| Formula | Case | Functional | Remark | Core-level Co 2p3/2 binding energy (from the Fermi level, calibrated to one measured line) [eV] |
|---|---|---|---|---|
| pristine cobalt (0001) substrate | surface Co atom (bonded to 9 Co, and to Cl and Mo of the adsorbate; 0.1 Å above the adsorbate-free surface's top heavy atom; one of 4 alike) beside intact adsorbed MoCl5, coverage 1.19 per nm² | PBEsol ΔSCF on r2SCAN+rVV10 geometries | its lab check passed, but had no case like this; its calibration, in a metal, may not carry over; at best metastable, as a reacted form is lower; about the mean of a spin-split line | 778.18 |
| bare CoSi2(111), ending in a Si-Co-Si trilayer | surface Co atom (bonded to 7 Si, and to Cl of the adsorbate; 0.5 Å below the adsorbate-free surface's top heavy atom) beside reacted Si2Cl6 (split into Cl5Si2 (on Co) and Cl (on Co and Si)), coverage 0.91 per nm² | RPBE ΔSCF on r2SCAN+rVV10 geometries | its lab check passed, but had no case like this; its calibration, in a metal, may not carry over; other products may be lower | 778.30 |